When MoOCl3(a) → MoOCl2(a) + Cl(a) on the Mo(110) surface with a preadsorbed aluminum density of 14.3 atoms/nm² (slab area 1.12 × 10⁻¹⁴ cm² per cell) is calculated with harmonic transition-state theory on rev-vdW-DF2 (remark: this method missed its lab check on clean surfaces' barriers; may be too fast, as any rise to the separated fragments isn't counted), the log10 of the reaction probability per gas-surface collision at 300 °C is 0.0.
When NH3(a) → NH2(a) + H(a) on the Rh(211) surface with a preadsorbed chlorine density of 5.6 atoms/nm² (slab area 1.07 × 10⁻¹⁴ cm² per cell) is calculated with harmonic transition-state theory on optB88-vdW//rev-vdW-DF2 (remark: the same calculation in rev-vdW-DF2 missed its lab check on clean surfaces' barriers; the barrier may be too high, as the path starts above the reactants' lowest state; the layer rearranges into a higher form than its reference, and a lower one may exist; any barrier to entering the layer is left out), the base-10 logarithm of the reaction probability per incident gas molecule at 300 °C, if not blocked by the layer is -5.0.
When Si2Cl6(ad) → 2 SiCl3(ad) on Si-terminated NbSi2(10-12), precovered with 3.9 Si per nm² (slab area 1.53 × 10⁻¹⁴ cm² per cell) is calculated with harmonic transition-state theory on RPBE//rev-vdW-DF2 (remark: the search may have missed a lower arrangement of the layer; DFT didn't follow the whole path), the log10 of the reaction probability per gas-surface collision at 300 °C is -15.1.
We ran harmonic transition-state theory on r2SCAN+rVV10//rev-vdW-DF2 on the reaction Ru(acac)2(CO)2* → Ru(acac)(CO)2* + acac* on Al-terminated RuAl(100) precovered with 22.3 Ru per nm² (1.61 nm² cell, acac: acetylacetonate) (remark: the same calculation in rev-vdW-DF2 missed its lab check on clean surfaces' barriers; the program warned about an electronic state; the search may have missed a lower arrangement of the layer; DFT didn't follow the whole path; may be too fast, as any rise to the separated fragments isn't counted) and found that its log10 of the reaction probability per gas-surface collision at 300 °C is 0.0.
We ran harmonic transition-state theory on r2SCAN+rVV10//rev-vdW-DF2 on N2H4(ads) → NH2NH(ads) + H(ads) on Ru(0001) at a CH3 precoverage of 5.9 nm⁻² (slab area 1.02 × 10⁻¹⁴ cm² per cell) (remark: the same calculation in rev-vdW-DF2 missed its lab check on clean surfaces' barriers; any barrier to entering the layer is left out) and found that its base-10 logarithm of the reaction probability per incident gas molecule at 300 °C, if not blocked by the layer is 0.0.
When the reaction BH3* → BH2* + H* on Ir(111) precovered with 3.1 acac per nm² (1.61 nm² cell, acac: acetylacetonate) is calculated with harmonic transition-state theory on rev-vdW-DF2 (remark: this method missed its lab check on clean surfaces' barriers; the layer has a lower arrangement that the search missed; the search may have missed a lower arrangement of the layer; any barrier to entering the layer is left out; no saddle was found on the path; further bonds break past the saddle), the base-10 logarithm of the reaction probability per incident gas molecule at 300 °C, if not blocked by the layer is 0.0.
When the reaction Al(iPr-amd)Cl2* → Al(iPr-amd)Cl* + Cl* on Al-terminated θ-CuAl2(001) (iPr-amd: N,N'-diisopropylacetamidinate) is calculated with harmonic transition-state theory on rev-vdW-DF2 (remark: this method missed its lab check on barriers), the log10 of the reaction probability per gas-surface collision at 300 °C is -0.2.
When the reaction Mo((CH3)3CN)2(N(CH3)2)2* → Mo((CH3)3CN)2(N(CH3)2)* + N(CH3)2* on Si-terminated tetragonal MoSi2(112) precovered with 3.6 I per nm² (slab area 1.65 × 10⁻¹⁴ cm² per cell) is calculated with harmonic transition-state theory on RPBE//rev-vdW-DF2 (remark: any barrier to entering the layer is left out; no saddle was found on the path; may be too fast, as any rise to the separated fragments isn't counted), the base-10 logarithm of the reaction probability per incident gas molecule at 300 °C, if not blocked by the layer is -32.8.